First-principles data

formula  space group  theory  remark  Li3Cl2Br–Na3Cl2Br mixing energy (Immm endmembers as reference) [meV per atom]
Na5LiCl4Br2  C2  r2SCAN+D3(BJ)  doubtful: it includes the strain energy of another functional's geometry  10.60